First-principles data

| Crystal | Symmetry | System | Theory | Remark | Result |
|---|---|---|---|---|---|
| tetragonal praseodymium oxytelluride | I4/mmm | T = 600 K | r²SCAN | - | κL,a 4.3 W/m·K; b-axis lattice thermal conductivity 4.3 W/m·K; κL along c 1.6 W/m·K |
| monoclinic Cu₂Y₂O₅ | C2/m | T = 300 K | r²SCAN | - | κL,a 2.4 W/m·K; b-axis lattice thermal conductivity 4.0 W/m·K; κL along c 2.7 W/m·K |
| rhombohedral TiIn₂MnO₆ | R3 | T = 600 K | r2SCAN+U | - | lattice thermal conductivity 3.6 W/m·K; lattice thermal conductivity without isotope scattering 3.6 W/m·K; lattice thermal conductivity at a crystallite size of 100 nm 2.7 W/m·K; lattice heat diffusivity 1.1 mm²/s; isochoric heat capacity Cv 3.28 MJ/(m³ K); heat-capacity-weighted relative anharmonic linewidth (% of phonon frequency) 5.1 |
| triclinic VZnSiO₅ | P1̄ | T = 600 K | r2SCAN+U | - | κL,a 2.8 W/m·K; b-axis lattice thermal conductivity 2.5 W/m·K; κL along c 2.6 W/m·K |
| trigonal V₄SrBaN₈ | P3̄1m | T = 600 K | r²SCAN | - | κL,a 3.7 W/m·K; b-axis lattice thermal conductivity 3.7 W/m·K; κL along c 1.6 W/m·K |
| orthorhombic calcium zinc oxysulfide | Cmc2₁ | T = 300 K | r²SCAN | - | κL,a 7.9 W/m·K; b-axis lattice thermal conductivity 6.2 W/m·K; κL along c 6.3 W/m·K |
| trigonal IrFeMgO₆ | P3̄1c | T = 300 K | r2SCAN+U | metallic, and in good metals electrons carry most of the heat; the lattice part leaves out scattering by electrons, so may be too high | κL,a 5.7 W/m·K; b-axis lattice thermal conductivity 5.7 W/m·K; κL along c 5.6 W/m·K |
| monoclinic Ga₂Ag₂Te₃S | C2 | T = 300 K | r2SCAN+rVV10 | - | κL,a 0.77 W/m·K; b-axis lattice thermal conductivity 0.82 W/m·K; κL along c 0.72 W/m·K |
| double perovskite CrCa₂SbO₆ | - | T = 600 K | r2SCAN+U | - | lattice thermal conductivity 4.1 W/m·K; lattice thermal conductivity without isotope scattering 4.1 W/m·K; lattice thermal conductivity at a crystallite size of 100 nm 3.3 W/m·K; lattice heat diffusivity 1.2 mm²/s; isochoric heat capacity Cv 3.35 MJ/(m³ K); heat-capacity-weighted relative anharmonic linewidth (% of phonon frequency) 3.7 |
| Ag2Cr2SbS6 | C2/m | at 600 K | r²SCAN | - | κL,a 2.4 W/m·K; b-axis lattice thermal conductivity 2.2 W/m·K; κL along c 2.5 W/m·K |
| orthorhombic Mg₂BN₂Cl | Pbca | T = 300 K | r²SCAN | - | κL,a 2.3 W/m·K; b-axis lattice thermal conductivity 2.8 W/m·K; κL along c 2.7 W/m·K |
| monoclinic Hg₆Si₂O₇ | C2/m | T = 300 K | r²SCAN | - | lattice thermal conductivity 1.5 W/m·K; lattice thermal conductivity without isotope scattering 1.5 W/m·K; lattice thermal conductivity at a crystallite size of 100 nm 1.3 W/m·K; lattice heat diffusivity 0.81 mm²/s; isochoric heat capacity Cv 1.91 MJ/(m³ K); heat-capacity-weighted relative anharmonic linewidth (% of phonon frequency) 4.3 |